Calculated properties

HISS run on ordered In0.8Ga0.2As0.2Sb0.8 (space group R3m), neutral As_i defect, periodic cell with 30 atoms (remark: doubtful: a missing or small moment may come from starting with too little spin, or none) finished: DOS within ~0.4 eV of EF = 0.091 states/eV per atom
GGA-PBEsol run on Ta2RhC (space group R-3m), vanadium on the Ta site, substitution level 1/14 finished: DOS within ~0.4 eV of EF = 0.569 states/eV per atom
AM05 run on BaSr2InGaSn2 (space group Imm2) finished: DOS within ~0.4 eV of EF = 0.392 states/eV per atom
BEEF-vdW run on Ta3Ir5 (space group Pbam) finished: DOS within ~0.4 eV of EF = 0.682 states/eV per atom
r²SCAN+rVV10 run on RuWO5 (space group Amm2), P_O defect (next to 2 Ru and 1 W), substitution level 1/20 finished: DOS within ~0.4 eV of EF = 0.229 states/eV per atom
HISS run on L12 CrNi3 (space group Pm-3m), Mn_Cr defect, substitution level 1/8 (remark: doubtful: the cell isn't fully relaxed) finished: DOS within ~0.4 eV of EF = 0.263 states/eV per atom, spin polarisation near the Fermi level = -32.30 %, net μ_spin per cell = 58.01 Bohr magnetons, highest spin moment of any atom = 4.514 Bohr magnetons
GGA-PBEsol run on Zr2Se (space group P63/mmc), Te_Se defect, substitution level 1/8 finished: DOS within ~0.4 eV of EF = 0.591 states/eV per atom
BLYP run on Ir2CoNiAl4 (space group P4/mmm), Au_Ni defect, substitution level 1/4 finished: DOS within ~0.4 eV of EF = 0.401 states/eV per atom, spin polarisation near the Fermi level = 5.87 %, net μ_spin per cell = 2.087 Bohr magnetons, highest spin moment of any atom = 0.559 Bohr magnetons